DFT results

At the scalar-relativistic CCSD(T) level, an isolated system of one neutral iodine atom and one neutral gold atom (lowest electronic state found, head-on collision, by centre-of-mass energy) (remark: not checked against measurements) shows a turning-point distance for a collision energy of 1000 eV of 0.776 Å and a turning-point distance for a collision energy of 3000 eV of 0.570 Å.
At the scalar-relativistic MP2 level, an isolated system of one neutral iodine atom and one neutral tungsten atom (lowest electronic state found, head-on collision, by centre-of-mass energy) (remark: not checked against measurements; lacks spin-orbit coupling, which matters here) shows a turning-point distance for a collision energy of 1 eV of 2.019 Å, a turning-point distance for a collision energy of 3 eV of 1.940 Å, a turning-point distance for a collision energy of 10 eV of 1.773 Å, a turning-point distance for a collision energy of 30 eV of 1.554 Å and a turning-point distance for a collision energy of 100 eV of 1.268 Å.
According to scalar-relativistic ωB97M-V, an isolated system of one neutral titanium atom and one neutral nickel atom (lowest electronic state found, head-on collision, by centre-of-mass energy) (remark: not checked against measurements) has a turning-point distance for a collision energy of 1000 eV of 0.512 Å and a turning-point distance for a collision energy of 3000 eV of 0.3493 Å.
At the scalar-relativistic ωB97M-V level, an isolated neutral Te–Te atom pair (lowest electronic state found, head-on collision, by centre-of-mass energy) (remark: not checked against measurements) shows a turning-point distance for a collision energy of 1000 eV of 0.744 Å and a turning-point distance for a collision energy of 3000 eV of 0.534 Å.
At the scalar-relativistic r²SCAN level, an isolated system of one neutral beryllium atom and one neutral fluorine atom (lowest electronic state found, head-on collision, by centre-of-mass energy) (remark: not checked against measurements) shows a turning-point distance for a collision energy of 1 eV of 0.960 Å, a turning-point distance for a collision energy of 3 eV of 0.928 Å, a turning-point distance for a collision energy of 10 eV of 0.848 Å, a turning-point distance for a collision energy of 30 eV of 0.723 Å, a turning-point distance for a collision energy of 100 eV of 0.536 Å and a turning-point distance for a collision energy of 300 eV of 0.3343 Å.
At the scalar-relativistic PBE0 level, an isolated system of one neutral ruthenium atom and one neutral xenon atom (lowest electronic state found, head-on collision, by centre-of-mass energy) (remark: not checked against measurements) shows a turning-point distance for a collision energy of 1000 eV of 0.717 Å and a turning-point distance for a collision energy of 3000 eV of 0.517 Å.
According to scalar-relativistic CCSD(T), an isolated system of one neutral tungsten atom and one neutral mercury atom (lowest electronic state found, head-on collision, by centre-of-mass energy) (remark: not checked against measurements) has a turning-point distance for a collision energy of 300 eV of 1.019 Å.
According to scalar-relativistic MP2, an isolated system of one neutral helium atom and one neutral aluminum atom (lowest electronic state found, head-on collision, by centre-of-mass energy) (remark: not checked against measurements) has a turning-point distance for a collision energy of 1 eV of 1.723 Å, a turning-point distance for a collision energy of 3 eV of 1.320 Å, a turning-point distance for a collision energy of 10 eV of 1.004 Å, a turning-point distance for a collision energy of 30 eV of 0.764 Å, a turning-point distance for a collision energy of 100 eV of 0.516 Å and a turning-point distance for a collision energy of 300 eV of 0.3009 Å.
At the scalar-relativistic CCSD(T) level, an isolated system of one neutral titanium atom and one neutral niobium atom (lowest electronic state found, head-on collision, by centre-of-mass energy) (remark: not checked against measurements; less sure, as one determinant describes the pair poorly) shows a turning-point distance for a collision energy of 1 eV of 1.607 Å and a turning-point distance for a collision energy of 300 eV of 0.803 Å.
According to scalar-relativistic PBE0, an isolated system of one neutral vanadium atom and one neutral bromine atom (lowest electronic state found, head-on collision, by centre-of-mass energy) (remark: not checked against measurements) has a turning-point distance for a collision energy of 1000 eV of 0.550 Å and a turning-point distance for a collision energy of 3000 eV of 0.384 Å.
At the scalar-relativistic CCSD(T) level, an isolated system of one neutral yttrium atom and one neutral cadmium atom (lowest electronic state found, head-on collision, by centre-of-mass energy) (remark: not checked against measurements) shows a turning-point distance for a collision energy of 3000 eV of 0.4844 Å.
According to scalar-relativistic Hartree-Fock, an isolated pair of neutral Mg and Mo atoms (lowest electronic state found, head-on collision, by centre-of-mass energy) (remark: not checked against measurements) has a turning-point distance for a collision energy of 1000 eV of 0.502 Å and a turning-point distance for a collision energy of 3000 eV of 0.3302 Å.